DFT results

CdAl3 (P-6m2) was studied in WC (remark: doubtful), where its density of states within about 0.2 eV of the Fermi energy equals 0.308 states/eV per atom and its average electron speed at the Fermi level equals 10.87 10⁵ m/s.
Within PW91, VTaC₂ (P4/mmm) is found to have a volume per atom of 10.3 Å3/atom.
Within HSE06@PBE, ordered MgSn₀.₅Ge₀.₅O₃ (R3) (under +4.5% shear between [11̄00] and [0001]) is found to have a theoretical band-gap energy of 5.16 eV.
ordered TiSi₀.₅Ge₀.₅ (P6̄m2) (under biaxial strain of -2.4% in the (0001) plane, other dimensions fixed) was studied in DFT-r2SCAN, where its lowest q = 0 optical phonon frequency ν_opt (minus sign if imaginary) equals 196.6 cm^-1.
HfMoO5 (C2/m) was studied in DFT-PBEsol, where its smallest first-neighbour distance of molybdenum equals 1.774 Å and its distance from Mo to its farthest first-shell neighbor equals 2.012 Å.
Within DFT-r2SCAN, NbMoCu₆ (P6̄m2) (P = 2 GPa) is found to have a ΔV/V_0 of -1.067 %.
A sheet of HfSe2 was studied in DFT-r2SCAN, where its IP equals 5.95 eV.
ordered Sr₀.₅Ca₀.₅TiO₃ (Cmcm) was studied in revPBE (remark: doubtful), where its directionally averaged hole effective mass (harmonic mean) equals 1.498 m_e.
Within revPBE, a sheet of SnPtSe4 (+0.5% biaxial strain in its plane) is found to have an IP of 5.37 eV.
BiTaC₂ (P3m1) was studied in DFT-PBE, where its a equals 3.638 Å, its cell parameter along the c axis equals 12.74 Å, its D_calc equals 9.416 g/cm^3 and its average nearest-neighbor distance equals 2.196 Å.
Ti₃Co₃Ge₂Si (P6̄) (-2% equibiaxial strain in (0001)) was studied in DFT-PBEsol, where its out-of-plane strain ε_⊥ for the (0001) orientation equals 2.006 %.
Within DFT-PBE, ordered PbZr₀.₅Ti₀.₅O₃ (Fm3̄m) is found to have a ΔH_f of -2.35 eV/atom.